* Nowotny–Juza LiZnP: PBEsol lowest optical phonon at the zone centre (negative if imaginary) 236.9 cm⁻¹
* rhombohedral CdPdF6 (R-3, no. 148): PBE0@PBE computed smallest direct gap 4.765 eV
* cubic Li3Sb, +1.6% [110] uniaxial strain, lateral dimensions fixed: PBEsol hole mass (harmonic mean over directions) 0.272 m_e, energy relative to the unstrained cell 1.099 meV/atom, uniaxial stress, positive in tension 1.330 GPa
* Cd2SSe (P-4m2), -0.8% biaxial strain in the (001) plane: PBEsol mean electron effective mass 0.07 m_e